According to r²SCAN+SOC, the monoclinic TlHfS$_2$F (010) surface (space group P2$_1$/m) (5.5 Å film) has an electron affinity of 4.21 eV. At the r2SCAN level, the tysonite-type bismuth(III) fluoride (0001) surface (7.2 Å film) shows an electron affinity of 3.38 eV. According to HSEsol, the tetragonal MgAg$_2$SiS$_4$ (100) surface (space group I$\bar{4}$2m) (13.7 Å film) has an electron affinity of 4.80 eV. At the BLYP level, the (001) surface of YGaF6 (space group Fm-3m) (12.2 Å film) shows an electron affinity of 3.02 eV. According to r2SCAN, the (10-10) surface of BaMnP2Se8 (space group P-3) (10.5 Å film) has an electron affinity of 5.56 eV. According to r²SCAN+D3(BJ)-ATM, the monoclinic Rb$_2$SrSn$_2$Se$_4$ (010) surface (space group C2/m) (6.3 Å film) has an electron affinity of 2.61 eV. At the HISS+SOC level, the rhombohedral Pb$_3$CdS$_2$Se$_2$ (11$\bar{2}$0) surface (space group R$\bar{3}$m) (8.3 Å film) shows an electron affinity of 3.49 eV. According to r2SCAN, the orthorhombic YSc$_2$N$_3$ (100) surface (space group Cmcm) (17.1 Å film) has an electron affinity of 2.36 eV. According to HSEsol, the monoclinic ordered Sn$_{0.4}$Ge$_{0.2}$Si$_{0.4}$ (100) surface (space group C2/m) (10.4 Å film, hydrogen-capped) (remark: doubtful: this k-mesh is coarse for a metal) has an electron affinity of 3.74 eV. At the HSE06 level, the tetragonal Mg$_2$AgGaSe$_4$ (100) surface (space group I$\bar{4}$2m) (14.9 Å film) shows an electron affinity of 4.66 eV. At the WC level, the orthorhombic dilithium metasilicate (110) surface (space group Cmc2$_1$) (14.0 Å film) shows an electron affinity of 1.34 eV. At the HSE06 level, the cubic NaCrF$_6$ (001) surface (space group Fm$\bar{3}$m) (4.1 Å film) shows an electron affinity of 7.06 eV. At the r²SCAN+rVV10 level, the (101) surface of La2Y4Sn3O2 (space group I4/mmm) (9.1 Å film) shows an electron affinity of 2.67 eV. At the r2SCAN level, the anticotunnite dilithium oxide (010) surface (6.2 Å film) shows an electron affinity of 1.00 eV. According to r2SCAN, the 4H-germanium (10$\bar{1}$1) surface (4.2 Å film, hydrogen-capped) has an electron affinity of 3.06 eV. According to HISS, a sheet of ZnPSeS$_2$ has an electron affinity of 3.31 eV. According to HSE06, the monoclinic PbSnSSe (010) surface (space group Cm) (18.8 Å film) has an electron affinity of 3.53 eV. At the HSE06 level, the orthorhombic KCO$_2$H (100) surface (space group Cmcm) (8.8 Å film) shows an electron affinity of 1.56 eV. At the TASK level, the orthorhombic Sr$_2$HfTe$_4$ (010) surface (space group Pbam) (19.7 Å film) shows an electron affinity of 2.91 eV. According to HSE06, the rhombohedral Sb$_4$Te$_3$ (11$\bar{2}$0) surface (space group R$\bar{3}$m) (8.6 Å film) has an electron affinity of 4.42 eV. At the r²SCAN+D3(BJ)-ATM level, the tetragonal ZrSnO$_4$ (100) surface (space group I$\bar{4}$m2) (5.9 Å film) shows an electron affinity of 3.54 eV. At the r2SCAN level, the trigonal CaZn$_2$Sb$_2$ (10$\bar{1}$1) surface (space group P$\bar{3}$m1) (13.6 Å film) shows an electron affinity of 3.42 eV. At the r²SCAN+D3(BJ) level, the trigonal CsTiO$_6$I (11$\bar{2}$0) surface (space group P312) (5.2 Å film) shows an electron affinity of 4.30 eV. According to r²SCAN+D4, the tetragonal cadmium silicon diphosphide (110) surface (space group I$\bar{4}$2d) (14.0 Å film) has an electron affinity of 4.30 eV.